{"formula": "Pb4HgS5", "sg": "I4", "xc": "HSE", "remark": "doubtful: two programs disagree under PBEsol", "⟨dNN⟩ [Å]": 2.780, "mean distance between the mercury site and the 5 closest atoms [Å]": 2.755}
{"formula": "AlCo2Mo", "sg": "Fm-3m, #225", "case": "90° spiral magnetic order", "xc": "GGA-PBEsol", "⟨dNN⟩ [Å]": 2.518}
{"formula": "ordered Ba0.5Ca0.5N2", "sg": "C2, #5", "case": "+4.5% [001]/[010] shear strain", "xc": "r²SCAN", "⟨dNN⟩ [Å]": 1.641, "shortest Ba nearest-neighbour distance [Å]": 2.585, "largest Ba–ligand distance in the first coordination shell [Å]": 3.057}
{"formula": "CrRuSb2", "sg": "Pmc21, #26", "case": "↑↑↓↓ spin order", "xc": "GGA-PBEsol", "⟨dNN⟩ [Å]": 2.603}
{"formula": "OSeSn", "sg": "P31, #144", "case": "(0001)-plane biaxial strain: +1%, cell clamped out of plane", "xc": "r²SCAN", "⟨dNN⟩ [Å]": 2.148, "shortest Sn nearest-neighbour distance [Å]": 1.960, "largest Sn–ligand distance in the first coordination shell [Å]": 1.977}
{"formula": "Nb3V", "sg": "Cmcm, #63", "case": "under uniaxial strain of -3% in the [001] direction, other dimensions fixed", "xc": "r²SCAN", "⟨dNN⟩ [Å]": 2.689, "shortest V nearest-neighbour distance [Å]": 2.663, "largest V–ligand distance in the first coordination shell [Å]": 3.311}
{"formula": "O8TiV3", "sg": "Pm, #6", "case": "+2.4% [100]/[010] shear strain", "xc": "r²SCAN", "⟨dNN⟩ [Å]": 1.774, "shortest V nearest-neighbour distance [Å]": 1.681, "largest V–ligand distance in the first coordination shell [Å]": 1.940}
{"formula": "Bi2FeO6Sr", "sg": "R3, #146", "case": "under uniaxial strain of +3% in the [0001] direction, other dimensions fixed", "xc": "r²SCAN", "⟨dNN⟩ [Å]": 2.156, "shortest Bi nearest-neighbour distance [Å]": 2.225, "largest Bi–ligand distance in the first coordination shell [Å]": 2.433}
{"formula": "AuPd4Sc", "sg": "F-43m, #216", "case": "lattice fixed to that of ErAuPd4", "xc": "GGA-PBEsol", "⟨dNN⟩ [Å]": 2.764, "mean distance between the scandium site and the 16 closest atoms [Å]": 3.103}
{"formula": "AsGeNiZr", "sg": "P4/nmm, #129", "case": "+2.25% [110]/[001] shear strain", "xc": "GGA-PBEsol", "⟨dNN⟩ [Å]": 2.524, "shortest Ge nearest-neighbour distance [Å]": 2.621, "largest Ge–ligand distance in the first coordination shell [Å]": 2.887}
{"formula": "ordered Mg0.5Zn0.5S", "sg": "Pmc21, #26", "case": "under uniaxial strain of -3.6% in the [010] direction, other dimensions fixed", "xc": "HSE", "⟨dNN⟩ [Å]": 2.345, "shortest S nearest-neighbour distance [Å]": 2.319, "largest S–ligand distance in the first coordination shell [Å]": 2.425}
{"formula": "C5H7Br2N5", "sg": "Pnma", "case": "on the lattice of C5H7Cl2N5", "xc": "HSE06+D3", "⟨dNN⟩ [Å]": 1.220, "Br-site bond distance averaged over the first neighbor shell [Å]": 2.156}